hexagonal AlPt [P-6m2] was studied in r2SCAN meta-GGA, where its average DOS within approximately ±0.2 eV of the Fermi level equals 0.237 states/eV per atom and its average Fermi velocity equals 10.17 10⁵ m/s.

Within DFT-LDA, Ni3Si [Pm-3m] is found to have an atomic volume of 10.1 Å3/atom.

Within PBE+D3(BJ), trigonal VTiCl<sub>6</sub> [P-31m] (uniaxially strained by +1.6% along [0001], zero transverse strain) is found to have a magnetic moment of 0.26 μ_B/atom.

Within DFT (PBE), InAlPSb [P3m1] is found to have an atomic volume of 28.0 Å3/atom.

rhombohedral BiLiSe<sub>2</sub> [R-3m] was studied in DFT (PBE), where its formation energy equals -0.73 eV/atom.

Within AM05, ScInN2 [R-3m] (remark: without LO-TO splitting) is found to have a highest-frequency Γ mode without LO–TO splitting of 573 cm⁻¹.

Within rev-vdW-DF2, bcc tin is found to have a ρ of 7.246 g/cm3, an average nearest-neighbor distance ⟨d<sub>NN</sub>⟩ of 3.282 Å, a length of lattice vector a of 3.789 Å and a closest interatomic contact involving tin of 3.282 Å. Experimentally, Sn (A5, I41/amd) has a density of 7.3 g/cm³ (298 K).

Within HSE06 hybrid DFT, zinc-blende ZnS [F-43m] (-2.4% isotropic strain within the (001) plane) is found to have a theoretical lowest direct band-gap energy E<sub>dir</sub> of 3.488 eV. In the lab, unstrained ZnS (zinc blende, F-43m) shows a band gap of 3.7 eV.